Computed values

Co1.5Cr0.5B (space group I4/mcm), random alloy by r2SCAN => average magnitude of the local Co spin moment (atomic spheres) 1.31 μ_B, average magnitude of the local Cr spin moment (atomic spheres) 1.35 μ_B, average magnitude of the local B spin moment (atomic spheres) 0.06 μ_B
tetragonal Ag2HgSiS4 (space group I-42m, No. 121) by r2SCAN => theoretical band-gap energy 0.81 eV
cubic Tb-Fe-Ga compound Tb4FeGa12 (space group Im-3m, No. 229), (111) surface, Fe termination above 3 Ga by r2SCAN => vacuum work function 4.09 eV
hexagonal La2O3 (space group P-3m1), Zr on La's site next to a vacancy of La by PBE0 (remark: the host may rearrange around Zr_La–v_La(-4); Zr_La–v_La(-4) may not be converged) => binding energy E_b for (Zr_{La}-V_{La})^{-4} formed from Zr_{La}^{-1} + V_{La}^{-3} (positive if bound) 0.03 eV
NaN3 (space group R-3m), (11-20) surface, ending in NaN3 over NaN3, from the bulk band edges by r2SCAN => VBM depth below vacuum 5.51 eV
rhombohedral Ba4RhO6 (barium rhodium oxide) (space group R-3c, No. 167), (02-21) surface, a half layer of Ba2Rh termination above O by r2SCAN => vacuum work function 2.57 eV
hexagonal Nb3AlC2 (niobium aluminum carbide) (space group P6_3/mmc, No. 194), neutral C vacancy (VC), C-rich by r2SCAN => formation energy E_f 1.47 eV
cubic Y2MnSe4 (yttrium manganese selenide) (space group Fd-3m, No. 227), (100) surface, a half layer of Mn termination above Y2Se4, from the bulk band edges by r2SCAN+rVV10 => E_vac − E_CBM 4.11 eV
rhombohedral NiTi3S6 (nickel titanium sulfide) (space group R-3, No. 148), (0001) surface, a half layer of Ni termination above 3 S by r2SCAN => surface relaxation Δz of the outer Ni atoms (relative to the slab center, outward positive) -0.67 Å
monoclinic V3S4 (vanadium sulfide) (space group C2/m, No. 12), (20-1) surface, S termination above VS by r2SCAN => direction-averaged surface stress (tensile positive) 0.7 N/m
hexagonal Sr-Co-Al compound SrCo2Al9 (space group P6/mmm, No. 191), (10-10) surface, a half layer of SrAl termination above 2 Al by r2SCAN => surface energy σ 1.47 J/m^2
β-Ga2O3 (space group C2/m), Be on Ga's site next to S on O's site by PBE0 (remark: S_O(+4) may not be converged; the host may rearrange around S_O(+4)) => binding energy E_b for (Be_{Ga}-S_{O})^{+3} formed from Be_{Ga}^{-1} + S_{O}^{+4} (positive if bound) 2.73 eV
CuC5N2H5I (space group P-1), (110) surface, ending in I over H by r2SCAN+rVV10 => surface energy σ 0.16 J/m^2
rhombohedral HfS2 (hafnium sulfide) (space group R-3m, No. 166), Al on the Hf site (AlHf) by HSE06 => (-1/+1) CTL above the VBM 0.30 eV, (-1/+1) CTL below the CBM 1.48 eV
D019 Co3Pt, dilute Sb impurity by r2SCAN (remark: it replaces Pt) => dissolution energy at saturation 1.33 eV, volume change of the host lattice 4.6 Å³ per solute atom
scheelite-type YVO4, O vacancy (Vac_{O}), in the growth that favours it most by r2SCAN with HSE06 band edges => defect formation energy ΔH_D,q (q = +2, E_F = E_V) -4.59 eV, defect formation energy ΔH_D,q (q = 0, E_F = E_V) 2.27 eV